Simulation summary

We ran DFT (r2SCAN) on a (001)-oriented surface of ordered Mg0.5Hg0.5S [P-4m2, no. 115] and found that its specific surface energy is 0.26 J/m^2.

When the Ba-Ca-La-Ir compound BaCa2LaIr [P4/mmm, no. 123] is calculated with DFT (r2SCAN), the ΔHf is -0.33 eV/atom.

When MgO6PbTe2 [P212121, no. 19] is calculated with DFT (r2SCAN), the ΔHf is -1.52 eV/atom.

When GeO4W [C2/m, no. 12] is calculated with DFT (r2SCAN), the magnetization M is 0.00 μB per atom.